DFT results

gaseous Mg(thd), name: (2,2,6,6-tetramethyl-3,5-heptanedionato)magnesium by binary-encounter-Bethe (BEB) theory on Hartree-Fock orbitals with an ωB97M-V threshold (remark: not checked against measurements) → total electron impact ionisation cross-section at 8 eV 0.945 Å², total electron impact ionisation cross-section at 10 eV 1.83 Å², total electron impact ionisation cross-section at 12 eV 2.74 Å², total electron impact ionisation cross-section at 15 eV 4.92 Å², total electron impact ionisation cross-section at 20 eV 11.1 Å², total electron impact ionisation cross-section at 30 eV 20.8 Å²
gaseous Ti(NMe2)3, name: tris(dimethylamido)titanium by binary-encounter-Bethe (BEB) theory on Hartree-Fock orbitals with an ωB97M-V threshold (remark: not checked against measurements; Hartree-Fock's electronic state may differ from DFT's) → total electron impact ionisation cross-section at 8 eV 0.390 Å², total electron impact ionisation cross-section at 10 eV 1.03 Å², total electron impact ionisation cross-section at 12 eV 2.10 Å², total electron impact ionisation cross-section at 15 eV 4.34 Å², total electron impact ionisation cross-section at 20 eV 9.87 Å², total electron impact ionisation cross-section at 30 eV 18.3 Å²
gaseous aniline by binary-encounter-Bethe (BEB) theory on Hartree-Fock orbitals with an ωB97M-V threshold (remark: not checked against measurements) → total electron impact ionisation cross-section at 8 eV 0.0171 Å², total electron impact ionisation cross-section at 10 eV 0.630 Å², total electron impact ionisation cross-section at 12 eV 1.42 Å², total electron impact ionisation cross-section at 15 eV 2.83 Å², total electron impact ionisation cross-section at 20 eV 5.72 Å², total electron impact ionisation cross-section at 30 eV 10.3 Å²
gaseous InMe(dmae), name: (2-dimethylaminoethoxo)(methyl)indium by binary-encounter-Bethe (BEB) theory on Hartree-Fock orbitals with an ωB97M-V threshold (remark: not checked against measurements) → total electron impact ionisation cross-section at 8 eV 0.319 Å², total electron impact ionisation cross-section at 10 eV 0.756 Å², total electron impact ionisation cross-section at 12 eV 1.49 Å², total electron impact ionisation cross-section at 15 eV 3.06 Å², total electron impact ionisation cross-section at 20 eV 7.06 Å², total electron impact ionisation cross-section at 30 eV 13.3 Å²
gaseous AlMe2, name: dimethylaluminium by binary-encounter-Bethe (BEB) theory on Hartree-Fock orbitals with an ωB97M-V threshold (remark: not checked against measurements) → total electron impact ionisation cross-section at 8 eV 0.302 Å², total electron impact ionisation cross-section at 10 eV 0.798 Å², total electron impact ionisation cross-section at 12 eV 1.36 Å², total electron impact ionisation cross-section at 15 eV 2.37 Å², total electron impact ionisation cross-section at 20 eV 4.78 Å², total electron impact ionisation cross-section at 30 eV 7.69 Å²
gaseous Rh(NH2)(chd), name: amido(1,3-cyclohexadiene)rhodium by binary-encounter-Bethe (BEB) theory on Hartree-Fock orbitals with an ωB97M-V threshold (remark: not checked against measurements; Hartree-Fock's electronic state may differ from DFT's) → total electron impact ionisation cross-section at 8 eV 0.114 Å², total electron impact ionisation cross-section at 10 eV 0.721 Å², total electron impact ionisation cross-section at 12 eV 1.74 Å², total electron impact ionisation cross-section at 15 eV 4.01 Å², total electron impact ionisation cross-section at 20 eV 8.49 Å², total electron impact ionisation cross-section at 30 eV 15.1 Å²
gaseous Ba(OH), name: hydroxobarium by binary-encounter-Bethe (BEB) theory on Hartree-Fock orbitals with an ωB97M-V threshold (remark: not checked against measurements; too low, as an outer core shell is left out) → total electron impact ionisation cross-section at 8 eV 4.55 Å², total electron impact ionisation cross-section at 10 eV 5.74 Å², total electron impact ionisation cross-section at 12 eV 6.51 Å², total electron impact ionisation cross-section at 15 eV 7.38 Å², total electron impact ionisation cross-section at 20 eV 8.20 Å², total electron impact ionisation cross-section at 30 eV 8.62 Å²
gaseous GaH2(NiPr2), name: (diisopropylamido)dihydridogallium by binary-encounter-Bethe (BEB) theory on Hartree-Fock orbitals with an ωB97M-V threshold (remark: not checked against measurements) → total electron impact ionisation cross-section at 8 eV 0.00988 Å², total electron impact ionisation cross-section at 10 eV 0.381 Å², total electron impact ionisation cross-section at 12 eV 0.839 Å², total electron impact ionisation cross-section at 15 eV 2.54 Å², total electron impact ionisation cross-section at 20 eV 7.25 Å², total electron impact ionisation cross-section at 30 eV 14.3 Å²
gaseous IrCp(CO)(N2), name: carbonyl(cyclopentadienyl)(dinitrogen)iridium by binary-encounter-Bethe (BEB) theory on Hartree-Fock orbitals with an ωB97M-V threshold (remark: not checked against measurements; Hartree-Fock's electronic state may differ from DFT's) → total electron impact ionisation cross-section at 8 eV 0.204 Å², total electron impact ionisation cross-section at 10 eV 0.760 Å², total electron impact ionisation cross-section at 12 eV 1.82 Å², total electron impact ionisation cross-section at 15 eV 3.70 Å², total electron impact ionisation cross-section at 20 eV 7.51 Å², total electron impact ionisation cross-section at 30 eV 14.0 Å²
gaseous MoCpCl2, name: dichloro(cyclopentadienyl)molybdenum by binary-encounter-Bethe (BEB) theory on Hartree-Fock orbitals with an ωB97M-V threshold (remark: not checked against measurements; Hartree-Fock's electronic state may differ from DFT's) → total electron impact ionisation cross-section at 8 eV 0.0312 Å², total electron impact ionisation cross-section at 10 eV 0.238 Å², total electron impact ionisation cross-section at 12 eV 0.960 Å², total electron impact ionisation cross-section at 15 eV 3.50 Å², total electron impact ionisation cross-section at 20 eV 8.03 Å², total electron impact ionisation cross-section at 30 eV 14.4 Å²
gaseous Hf(NCO)2, name: bis(isocyanato)hafnium by binary-encounter-Bethe (BEB) theory on Hartree-Fock orbitals with an ωB97M-V threshold (remark: not checked against measurements; Hartree-Fock's electronic state may differ from DFT's) → total electron impact ionisation cross-section at 8 eV 0.0687 Å², total electron impact ionisation cross-section at 10 eV 0.704 Å², total electron impact ionisation cross-section at 12 eV 1.27 Å², total electron impact ionisation cross-section at 15 eV 2.58 Å², total electron impact ionisation cross-section at 20 eV 4.72 Å², total electron impact ionisation cross-section at 30 eV 8.34 Å²
gaseous Mo(NH2)2, name: diamidomolybdenum by binary-encounter-Bethe (BEB) theory on Hartree-Fock orbitals with an ωB97M-V threshold (remark: not checked against measurements; Hartree-Fock's electronic state may differ from DFT's) → total electron impact ionisation cross-section at 8 eV 0.122 Å², total electron impact ionisation cross-section at 10 eV 0.483 Å², total electron impact ionisation cross-section at 12 eV 1.25 Å², total electron impact ionisation cross-section at 15 eV 2.65 Å², total electron impact ionisation cross-section at 20 eV 4.95 Å², total electron impact ionisation cross-section at 30 eV 7.92 Å²
gaseous As(SH)2, name: bis(sulfanyl)arsenic by binary-encounter-Bethe (BEB) theory on Hartree-Fock orbitals with an ωB97M-V threshold (remark: not checked against measurements) → total electron impact ionisation cross-section at 8 eV 0.0782 Å², total electron impact ionisation cross-section at 10 eV 0.444 Å², total electron impact ionisation cross-section at 12 eV 1.28 Å², total electron impact ionisation cross-section at 15 eV 3.15 Å², total electron impact ionisation cross-section at 20 eV 6.13 Å², total electron impact ionisation cross-section at 30 eV 9.67 Å²
gaseous WCp2, name: bis(cyclopentadienyl)tungsten by binary-encounter-Bethe (BEB) theory on Hartree-Fock orbitals with an ωB97M-V threshold (remark: not checked against measurements; Hartree-Fock's electronic state may differ from DFT's) → total electron impact ionisation cross-section at 8 eV 0.561 Å², total electron impact ionisation cross-section at 10 eV 1.94 Å², total electron impact ionisation cross-section at 12 eV 4.03 Å², total electron impact ionisation cross-section at 15 eV 6.97 Å², total electron impact ionisation cross-section at 20 eV 12.6 Å², total electron impact ionisation cross-section at 30 eV 20.7 Å²
gaseous AlH(OtBu), name: (tert-butoxo)hydridoaluminium by binary-encounter-Bethe (BEB) theory on Hartree-Fock orbitals with an ωB97M-V threshold (remark: not checked against measurements) → total electron impact ionisation cross-section at 8 eV 0.145 Å², total electron impact ionisation cross-section at 10 eV 0.575 Å², total electron impact ionisation cross-section at 12 eV 0.961 Å², total electron impact ionisation cross-section at 15 eV 2.25 Å², total electron impact ionisation cross-section at 20 eV 5.60 Å², total electron impact ionisation cross-section at 30 eV 10.5 Å²
gaseous SiMe2(iBu), name: isobutyldimethylsilicon by binary-encounter-Bethe (BEB) theory on Hartree-Fock orbitals with an ωB97M-V threshold (remark: not checked against measurements) → total electron impact ionisation cross-section at 8 eV 0.248 Å², total electron impact ionisation cross-section at 10 eV 0.682 Å², total electron impact ionisation cross-section at 12 eV 1.16 Å², total electron impact ionisation cross-section at 15 eV 2.77 Å², total electron impact ionisation cross-section at 20 eV 7.35 Å², total electron impact ionisation cross-section at 30 eV 13.9 Å²